The ligand transfer O* + CF4 → O-CF3* + F*, which hands F to a top Hf atom (originally bonded to 5 O) on clean amorphous HfO₂ surface (1.19 nm² cell) was studied in transition-state theory on HSE06-D3(BJ)//r2SCAN+rVV10 (remark: not checked against measurements; a lower path may exist; one patch of a glass that a learned potential made), where its log10 of the rate in s⁻¹ at which a free site reacts over the barrier with the gas at 1 Torr, 150 °C equals -17.3, its log10 of the rate in s⁻¹ at which a free site reacts over the barrier with the gas at 1 Torr, 250 °C equals -13.6, its log10 of the rate in s⁻¹ at which a free site reacts over the barrier with the gas at 1 Torr, 350 °C equals -11.0, its log10 of the rate constant (s⁻¹) from the adsorbed state at 150 °C equals -10.5, its log10 of the rate constant (s⁻¹) from the adsorbed state at 250 °C equals -6.2 and its log10 of the rate constant (s⁻¹) from the adsorbed state at 350 °C equals -3.2.

The reaction Ga(CH3)3(g) → Ga(CH3)2* + CH3* (dissociative adsorption; Ga(CH3)2 goes to the As atom and CH3 to the Al atom) at two bonded surface atoms (bare Al and bare As) on adsorbate-free GaAs(110) (1.35 nm² cell) was studied in rev-vdW-DF2//r2SCAN+rVV10 (remark: not checked against measurements), where its energy of the product relative to the separated reactants equals -1.45 eV.

SiH₄ adsorbed on the Mo(321) surface with 1.8 preadsorbed acetylacetonate ligands per nm² (1.67 nm² cell, acac: acetylacetonate) was studied in optB88-vdW//rev-vdW-DF2 (remark: the same calculation in rev-vdW-DF2 missed its lab check on clean surfaces; an adsorbed state may be short-lived; it may split as it lands; the layer has a lower arrangement that the search missed), where its adsorbate binding energy (negative = attractive) equals -1.49 eV.

Within rev-vdW-DF2, Ru(cod)(CO)3 adsorbed on Ru(0001) precovered with 1.3 cod per nm² (1.59 nm² cell, cod: 1,5-cyclooctadiene) (remark: this method missed its lab check on clean surfaces; an adsorbed state may be short-lived) is found to have an adsorbate binding energy (negative = attractive) of -4.14 eV.

Vanadium (V, which isn't a vacancy) on La's site in hexagonal La2O3 [P-3m1] (net spin 1 μB at charge +3 and 0 μB at charge +2) was studied in HISS (remark: the host also self-traps holes; such barriers missed their lab check, and real ones can be far lower), where its hole capture barrier Eb (classical, CCD, initial charge state q = +2) equals 0.00 eV and its Marcus barrier for valence-band hole capture by the +2 charge state equals 0.00 eV.

Mg-site Sb in ordered Mg₀.₁₂₅Zn₀.₈₇₅Se [F4̄3m, No. 216] (an ordered alloy) was studied in r2SCAN with HSE06 band edges, where its zero-phonon line for electron capture in charge state +2 equals 1.98 eV, its Franck–Condon relaxation energy on electron trapping by the +2 charge state equals 0.33 eV, its mean energy of the phonons coupled to electron capture by a center of charge +2 equals 23 meV, its Huang–Rhys factor S (lower bound, electron capture, q = +2) equals 14.2, its classical electron capture barrier for charge state +2 equals 2.06 eV and its photoluminescence linewidth at room temperature for recombination of a conduction-band electron with the defect in charge state +2 equals 0.32 eV.

a B monomer on Re(0001) was studied in RPBE (remark: not checked against measurements), where its adsorption energy referenced to the isolated gas-phase atom (negative if bound) equals -5.833 eV.

Mode I cleavage on (111) in TaN (tantalum mononitride) [Fm3̄m, No. 225] (cut between atomic planes 1.27 Å apart, with Ta outermost on one side and N on the other) was studied in r2SCAN (remark: not checked against measurements; in r2SCAN the structure is unstable, or nearly so, even before it's strained; the slab has begun to turn into another phase), where its rigid W_sep (both faces together, unrelaxed) equals 5.71 J/m² and its ideal work of separation per severed bond (no relaxation) equals 0.99 eV.

Within HSE06 on r2SCAN geometries, a Ga atom (neighbours O at 1.81, 1.87 and 1.93 Å; nearest metal Ga at 2.97 Å; 1.5 Å from the defect) with the most spin in its sphere at an O vacancy (charge +1; the missing O was bonded to 3 Ga; nearest metals Ga at 1.5 Å, Ga at 1.7 Å, Ga at 3.0 Å, Ga at 3.2 Å and Ga at 3.6 Å) in amorphous gallium-zinc oxide (5:1 Ga:Zn) (remark: not checked against measurements; a learned potential made the glass; this method's Ga and In couplings were 30 to 70% too small in two measured radicals; the isotropic part lacks core polarization; this form is never the stable one in HSE06) is found to have a ⁶⁹Ga isotropic hyperfine coupling constant of 1069 MHz, a ⁶⁹Ga hyperfine tensor eigenvalue closest to zero of 1010 MHz, a gallium-69 principal hyperfine parameter A of intermediate magnitude of 1017 MHz and a ⁶⁹Ga hyperfine principal value (largest in magnitude) of 1181 MHz.

Mode I cleavage on (110) in CdS (cadmium(II) sulfide) [F4̄3m, No. 216] was studied in r2SCAN (remark: this method missed its lab check; leaves out plastic flow and lattice trapping), where its minimum Griffith mode-I fracture toughness over crack-front directions equals 0.214 MPa m^0.5 and its ideally brittle (Griffith) mode I toughness, maximised over crack front orientation equals 0.238 MPa m^0.5.

NH₃-assisted hydrolysis of the Si–N bond in the SiCN cluster model Si(CH₃)(NH₂)₂-NHSiH₃ in aqueous solution (3 further explicit waters, etchant at 1 mol/L, associative path) was studied in ωB97M-V/SMD//B3LYP-D4 (remark: this method missed its lab check; ωB97M-V's Si-N barriers are far below those from measured etch rates), where its Gibbs free energy of activation ΔG‡ at 25 °C for the greatest climb from the reactants or any previously reached minimum equals 80.6 kJ/mol, its log10 of the pseudo-first-order Eyring rate constant per bond in s⁻¹ at 25 °C and 1 mol/L etchant equals -1.3 and its log_10 of the per-bond second-order Eyring rate constant (M⁻¹ s⁻¹) at 25 °C in the dilute limit equals -1.3.

The reaction Sn* + 4 F* + 2 CO(g) → Sn vacancy + SnF4(CO)2(g) at a top Sn atom (originally bonded to 5 O and 1 F) on fluorinated rutile SnO2(110), with 9.3 F per nm² (1.29 nm² cell) was studied in RPBE//r2SCAN+rVV10 (remark: not checked against measurements; sensitive to the slab's thickness), where its overall reaction energy per atom removed equals 2.58 eV.

the second saddle point on the aqueous HF₂⁻/NH₄⁺ cleavage path of the In-O bond of In(OH)₂(H₂O)-OIn(OH)₂(H₂O) (cluster model of In₂O₃), HF₂⁻ attacking (3 further explicit waters, etchant at 1 mol/L, its parts already together, a path on which the metal first binds the new group; at this point: In-F forms) was studied in B3LYP-D4/C-PCM, where its In–O distance to the leaving group equals 2.127 Å, its unsigned wavenumber of the imaginary mode equals 82 cm^-1, its bond-forming In–F distance equals 2.662 Å and its ∠(forming bond, bond to LG) equals 69 degrees.

A neutral Ge atom on C's site in C(110):H diamond (1.07 nm² cell) was studied in HSE06-D3(BJ)//r2SCAN+rVV10 (remark: r2SCAN+rVV10 missed its lab check), where its segregation energy to the first atomic layer from the fifth (negative values favor segregation) equals -3.06 eV, its second-layer segregation energy relative to the fifth atomic layer (negative if favorable) equals -1.16 eV, its E_seg (atomic layer 5 → 3, negative if favorable) equals -0.28 eV and its segregation energy from layer 5 to layer 4, negative if favorable equals -0.06 eV.

Within B3LYP-D4/C-PCM, the aqueous oxidation of the Ge-Ge bond of Ge(OH)2-Ge on an edge of a ten-atom cage cut from germanium and capped with H, as on a (100) face (a cluster model of germanium) by peracetic acid (3 further explicit waters, etchant at 1 mol/L, multistep oxidation) (remark: this method missed its lab check; B3LYP-D4 and ωB97M-V disagree, so the saddle may be misplaced; ωB97M-V's barriers for Ge and SiGe are far above those from measured etch rates) is found to have a Gibbs free energy rise ΔG (25 °C, between the two barrier-defining points of ωB97M-V) of 63.5 kJ/mol.

Within HSE06 on r2SCAN geometries, an O atom (bonded to 2 In and 2 Zn; 3.15 Å from the defect) at an O vacancy (charge +2; the missing O was bonded to 3 In; nearest metals In at 2.3 Å, In at 2.4 Å, In at 2.5 Å, Zn at 3.2 Å and In at 3.4 Å) in amorphous In-Ga-Zn oxide (In:Ga:Zn = 2:1:2) (remark: such values missed their lab check; a learned potential made the glass; includes a lasting rearrangement of the glass) is found to have a C_Q(¹⁷O) of 2.28 MHz.